Formula  Space group  Case  Functional  Result
PbSc2B2O7  R32  +1% uniaxial strain along [0001]  r2SCAN  unit cell dimension a 5.154 Å; unit-cell parameter c 26.41 Å; ρ 3.531 g/cc; average distance from each atom to its closest neighbor 1.609 Å; smallest first-neighbour distance of lead 2.591 Å; maximum distance from Pb to its first-shell neighbors 2.591 Å
rhombohedral Al₂GaIn₂P₅  R3m, #160  -  r2SCAN  unit cell dimension a 3.988 Å; unit-cell parameter c 48.97 Å; ρ 3.753 g/cc; average distance from each atom to its closest neighbor 2.398 Å